Computed values

crystal & symmetry & case & functional & remark & density of states within about 0.2 eV of the Fermi level [states/eV per atom] & spin polarisation near the Fermi level [%] & largest spin moment on one atom [μB] & energy relative to the unstrained cell [meV/atom] & shear stress [GPa] \\
\hline
Ca1 Co1 P2 Rh1 & I-4m2, #119 & shear strain of +4.5% between the [110] and [001] directions & HSE06 hybrid DFT & doubtful: the cells may differ in a second way, such as a distortion that only some of them made, so their differences needn't come from the stated change & 0.323 & -2.95 & 1.677 & 4.156 & 3.369 \\